Formula, Symmetry, System, Method, Remark, CBM effective mass [m₀]
PbIn2O4, Ama2, -, MS2, -, 0.85
trigonal In₃Ga₂AlP₆, "P3m1, trigonal", -, DFT (PBEsol), -, 0.10
tetragonal Ti₃Pt₃Ge₂Si, "I-4m2, tetragonal", -, GLLB-SC, doubtful, 0.55
YInTe₂Cl₂, -, sheet, DFT (PBE), -, 0.82
monoclinic ordered Hf₀.₅Zr₀.₅SSe, "Cm, monoclinic", uniaxially strained by +2.25% along [001], PBE+D3(BJ), -, 0.49
rhombohedral Mg₂TiGeO₆, "R3, rhombohedral", in the Mg₂SnGeO₆ lattice, DFT (PBE), -, 1.24
monoclinic ordered MgS₀.₇₅Te₀.₂₅, "Cm, monoclinic", -, DFT (PBEsol), -, 0.25
monoclinic ordered ZnGa₀.₅Al₁.₅O₄, "Cm, monoclinic", "+2.4% biaxial strain in (100), no Poisson relaxation", DFT (PBEsol), -, 0.28
y-yttrium disilicate, -, uniaxially strained by +2% along [100], r2SCAN meta-GGA, -, 0.47
rhombohedral ordered Mg₀.₅Zn₀.₅SnO₃, "R3, rhombohedral", in the CdZnSn₂O₆ lattice, r2SCAN meta-GGA, -, 0.25
H2SeO4, P212121, +1% uniaxial strain along [010], r2SCAN+D3(BJ), -, 0.62
rhombohedral Zn₇S₄Se₃, "R3m, rhombohedral", under biaxial strain of -0.8% in the (0001) plane, DFT (PBEsol), -, 0.14
chalcopyrite magnesium silicon arsenide, -, -, DFT (PBEsol), -, 0.34
cotunnite-type strontium hydride, -, under biaxial strain of -2.4% in the (001) plane, RPBE, -, 0.60
InGa2AlO6, R3, -, PBE+D4, -, 0.23
pyrite-type CdSe₂, "Pa-3, cubic", under biaxial strain of +2% in the (001) plane, DFT (PBE), -, 0.43
hexagonal K₂SeO, "P6₃mc, hexagonal", -, TPSS, -, 0.73
Y3Ga2Al3N8, Pm, on the lattice of In3Ga2Al3N8, SCAN, doubtful: the cell isn't fully relaxed, 0.32
monoclinic LiBiBr₄, "C2/m, monoclinic", -, r2SCAN+D3(BJ), -, 0.58
Pb2STe, R-3m, -, DFT (PBEsol), -, 0.12
cubic ordered Ge₀.₅Si₀.₅O₂, "F-43m, cubic", -, r2SCAN meta-GGA, -, 0.49
orthorhombic ordered Si₀.₇₅Ge₀.₂₅O₂, "Pmmm, orthorhombic", "uniaxial [100] strain of +1.5%, laterally clamped", DFT-LDA, -, 0.48
BaSrTi2O6, Pmm2, "+2.4% uniaxial strain along [001], other dimensions held", r2SCAN meta-GGA, -, 0.76
Zr2TiS3Se3, P3m1, -, rSCAN, doubtful: the gap is so narrow that the bands may be inverted, 0.65
SnSi4C5, P3m1, -, GFN1-xTB (tight binding), -, 0.75
orthorhombic ordered In₀.₂₅Al₀.₇₅P₀.₅As₀.₅, "Pmm2, orthorhombic", -, DFT (PBE), -, 0.31
rhombohedral ordered Cd₀.₅Zn₀.₅Te, "R3m, rhombohedral", sheared by +1.12% between the [1-100] and [11-20] axes, revPBE+D3(BJ), -, 0.08
monoclinic Sc₂NbSbO₈, "Cm, monoclinic", -, r2SCAN meta-GGA, doubtful, 1.91
monoclinic HfGeSi₂O₈, "C2, monoclinic", -, DFT (PBEsol), -, 0.62
AlH3, R-3c, -2% uniaxial strain along [0001], DFT (PBEsol), -, 0.30
GaTe, -, "sheet, +1.6% biaxial strain in its plane", DFT (PBE), -, 0.12
rhombohedral Y₂Sc₂GaN₅, "R3m, rhombohedral", -, r2SCAN meta-GGA, -, 0.32